rigid-ion Morse (force field) gives SnLi₈O₆ (P6₃cm) an elastic constant C44 of 26.18 GPa, a Poisson's ratio (Hill average) of 0.402, a longitudinal speed of sound in a polycrystal of 6.640 km/s, a transverse speed of sound in a polycrystal of 2.686 km/s and an elastic Debye temperature of 418.9 K.
DFT (PBE) gives rock-salt ZrAs an elastic constant C44 of 34.46 GPa, a Poisson's ratio (Hill average) of 0.280, a longitudinal speed of sound in a polycrystal of 5.454 km/s, a transverse speed of sound in a polycrystal of 3.014 km/s and an elastic Debye temperature of 365.6 K.